Calculated properties

Crystal	Symmetry	System	Theory	D(E) averaged from about 0.4 eV below to about 0.4 eV above E_F [states/eV per atom]	Spin polarization near E_F [%]	Largest atomic spin magnetic moment [μ_B]	ΔE with respect to the parallel-spin start [meV per Co atom]
Cu2CoGaSe4	Fmm2	spins up-up-down	GGA-PBEsol	0.544	-0.81	1.818	0.108